Simulation summary

At the DFT (PBEsol) level, Ti4ZrSiN2 [P-6m2] shows a density of states within about 0.2 eV of the Fermi level of 0.686 states/eV per atom.